DFT results

[DFT (PBEsol)] Ba3Mg4La intermetallic (P4/mmm, tetragonal): c33 = 29.62 GPa, c44 = 21.78 GPa, polycrystalline Poisson's ratio ν (Hill average) = 0.240, longitudinal wave velocity of the polycrystalline aggregate = 3.267 km s⁻¹, vt (polycrystal) = 1.911 km s⁻¹, Debye temperature from elastic constants = 190.2 K
[SCAN] Ti3Pd5 intermetallic (P4/mmm, tetragonal): N(E) within ~0.4 eV of EF = 0.649 states/eV per atom
[r2SCAN meta-GGA] Cs4 F12 Fe2 K1 Li1 (R-3m, rhombohedral): maximum local spin moment = 4.142 μ_B
[DFT (PBEsol)] manganese iron sulfide (MnFeS3) (P21/m, monoclinic), (010) slab, t_film = 4.8 Å (remark: doubtful): work function φ = 5.24 eV
[PET-MAD-S 1.6 (machine-learned potential)] Pt2AuCu intermetallic (P63/mmc, hexagonal) (remark: without LO-TO splitting): highest-frequency Γ mode without LO–TO splitting = 245 1/cm
[r2SCAN-L] Al2 Ge1 Mg1 N4 (I-42m, tetragonal), (100) slab, t_film = 11.3 Å (remark: doubtful: it includes the strain energy of another functional's geometry): specific surface energy = 3.71 J m⁻²
[WC] Mg3PdAl3Ge2 (P-62m), (10-10) surface, 11.7 Å film: N(E) within ~0.2 eV of EF = 0.304 states/eV per atom
[HSE06 hybrid DFT] calcium iron cobalt carbide (CaFeCoC2) (I-4m2, tetragonal): c33 = 202.4 GPa, c44 = 33.23 GPa, polycrystalline Poisson's ratio ν (Hill average) = 0.253
[DFT-LDA] Br1 I1 K1 Rb1 (P4/mmm, tetragonal), (110) slab, t_film = 6.9 Å: electron affinity = 2.07 eV
[BLYP] Pd8Au2Te (C2/m), (100) surface, 6.9 Å film: calculated Eg = 0.00 eV
[r2SCAN meta-GGA] cadmium oxide (CdO) (Pm-3n, cubic), (110) slab, t_film = 8.8 Å: specific surface energy = 0.58 J m⁻²; vs measured: CdO (Fm-3m): mean surface energy 0.5 J/m² (rough surface enthalpy from heat of dissolution of powder, heat of solution calorimetry)
[HSE06 hybrid DFT] ScRh2Pt intermetallic (P4/mmm, tetragonal): bulk modulus B = 214 GPa